DFT results

triclinic WSCl$_{4}$ (P$\bar{1}$) by a symmetry test for polarity (on r²SCAN+rVV10's structure) => ideal switching field 0.0 MV/cm
NbOBr3 (C2) by a switching path (energies and Berry phases in r²SCAN+rVV10) => ideal switching field 2.2 MV/cm
NbOBrF (Imm2) by a switching path (energies and Berry phases in r²SCAN+rVV10) => ideal switching field 1.0 MV/cm
cubic FeRbCs$_{2}$F$_{6}$ (Fm$\bar{3}$m) by a symmetry test for polarity (on r²SCAN+U's structure) => ideal switching field 0.0 MV/cm
monoclinic Bi$_{2}$Te$_{3}$ (C2/m) by a symmetry test for polarity (on r²SCAN+D4's structure) => ideal switching field 0.0 MV/cm
hexagonal NbNaSe$_{2}$ (P6$_{3}$/mmc) by a symmetry test for polarity (on r²SCAN+rVV10's structure) => ideal switching field 0.0 MV/cm